Computed values

MoSSe (#187), neutral molybdenum-on-sulfur antisite defect, 24-atom cell / PBE / calculated ε(lowest unoccupied) − ε(highest occupied) 0.100 eV